compound; system; theory; shortest adsorbate-to-substrate Cl–Ni bond distance [Å]; longest Cl-Si bond length in the adsorbate [Å]; Si–Si bond length in the adsorbate [Å]
Si2Cl6 adsorbed on Ni-terminated δ-Ni2Si(100) (axes b < a < c) precovered with 1.9 CH2CHCH2 per nm²; 1.05 nm² cell; rev-vdW-DF2; 2.31; 2.10; 2.35